PBEsol ΔSCF on r²SCAN+rVV10 geometries gives a surface Cu atom (bonded to 9 Cu, and to Cl and Al of the adsorbate; 0.1 Å above the adsorbate-free surface's top heavy atom) beside the adsorbed product of the step AlCl3 → AlCl2* + Cl* on bare Cu(111) (coverage 1.14 per nm²) (remark: its lab check passed, but had no case like this; the product may have lower forms) a binding energy of the Cu 2p3/2 photoemission line (zero at the Fermi level, calibrated using one measured line) of 932.54 eV and a Cu 2p3/2 relative binding energy (substrate line set to zero) of -0.27 eV. r2SCAN gives dissolved Ag in Hf (space group P63/mmc) (remark: this method missed its lab check; this route is in doubt) an equilibrium interstitial diffusion activation energy Q, measured from its lowest-energy site of 3.26 eV. r2SCAN gives a Zn atom (bonded to 4 O; 3.00 Å from the defect) at interstitial H (charge -1; as a hydroxyl; nearest metals Zn at 2.5 Å, Zn at 2.6 Å, Ga at 2.6 Å, Zn at 2.7 Å and Zn at 3.0 Å) in amorphous 5:1:6 indium-gallium-zinc oxide (remark: such values missed their lab check; a learned potential made the glass; it may ionize in a larger cell; metals trap two of the electrons, and in HSE06 such forms are almost never as stable as charge +1; includes a lasting rearrangement of the glass) a C_Q (e²qQ/h) of ⁶⁷Zn of 21.1 MHz and an EFG asymmetry parameter η of 0.20. ωB97X-D3(BJ) gives the protonolysis reaction SiH2I2(g) + CH3CH2OH(g) → SiHI2OCH2CH3(g) + H2(g) a length of the reacting Si–H bond in the first reactant of 1.48 angstrom, a Mayer bond order of the reacting Si-H bond in the first reactant of 0.94, a Si Hirshfeld charge (first reactant) of 0.24 e, a r(H-O) for the reacting bond of reactant 2 of 0.96 angstrom and a Mayer bond order in reactant 2 of the H–O bond involved in the reaction of 0.98. r²SCAN on r²SCAN+rVV10 geometries predicts that an O atom (bonded to P, and to Ru of the surface) of intact adsorbed BuPO3H2 on pristine Ru(0001) (adsorption density 0.63 nm⁻²) has a Bader charge on O in the ground state of -1.45 e, a Bader atomic charge q(O) in the core-hole final state, hole charge counted of -0.87 e and a ΔN_Bader of the adsorbate (core-hole state minus ground state, overestimates charge transfer) of 0.36. r²SCAN with semicore states predicts that an O atom (bonded to 1 Ga and 3 Zn at 1.90 to 2.03 Å) in a-Ga-Zn-O (cation ratio Ga:Zn = 2:1) (pristine, quenched model 5) (remark: such values missed their lab check; a learned potential made the glass) has a ¹⁷O C_Q of 1.30 MHz. HSE06 on r²SCAN geometries predicts that an O atom (bonded to 2 In, 1 Ga and 1 Zn; 2.96 Å from the defect) at an O vacancy with one H 2.3 Å away (charge -1; as H on metal; the missing O was bonded to 2 In and 1 Ga; the metals nearest to the vacant site are Ga at 1.4 Å, In at 1.8 Å, In at 2.2 Å, Ga at 3.3 Å and Zn at 3.5 Å) in a-InGaZnO4 obtained at a quenching rate of 3 K ps⁻¹ (remark: such values missed their lab check; a learned potential made the glass; metals trap two of the electrons, and in HSE06 such forms are almost never as stable as charge +1) has a ¹⁷O C_Q of -2.67 MHz. HSE06 on r²SCAN+rVV10 geometries predicts that a pair of In2S3 monolayers isostructural with α-In2Se3 and stacked as AbBcA (lower, fourfold side down) and BaCcB (upper, fourfold side up) (out-of-plane pressure of 2 GPa, stacking labeled bottom to top, anions in uppercase) (remark: not checked against measurements; a layer's own planes slip at some shifts, so it may keep its form only by symmetry) has a theoretical bandgap energy of 1.74 eV.